| compound | symmetry | case | method | remark | result | experiment |
|---|---|---|---|---|---|---|
| Cd5S4Se | Imm2 | (100) surface, 8.3 Å film | PBEsol+D3 | - | VBM depth below vacuum 6.01 eV | - |
| Pd2HgCoO4 | C2/m | (100) surface, 11.8 Å film | LDA | - | electron work function 4.48 eV | - |
| NiPtGeSi(110) | P4mm | 7.1 Å thick film | PBE | doubtful: it includes the strain energy of another functional's geometry | E_surf 0.56 J m-2 | - |
| MnPTe3 | - | Si substituting for P in a sheet, 1 in 6 | PBEsol | - | electron work function 4.44 eV | - |
| wurtzite InN | P63mc | (11-20) surface, 10.7 Å film | r2SCAN | - | conduction band minimum below the vacuum level 4.90 eV | InN (P63mc): electron affinity = 5.8 eV (approximate) |
| Hf3ZrC2N2 | Pmm2 | neutral N vacancy (next to 6 Hf), 32-atom cell | vdW-DF-cx | - | density of states within about 0.4 eV of the Fermi energy 0.227 states/eV per atom | - |
| matlockite-type SrFCl | P4/nmm | (100) surface, 4.2 Å film | r2SCAN+D3(BJ)-ATM+SOC | doubtful: it includes the strain energy of another functional's geometry | E_surf 0.43 J m-2 | - |
| ZnSn3O4 | - | sheet | r2SCAN | - | directionally averaged hole effective mass (harmonic mean) 4.809 m0 | - |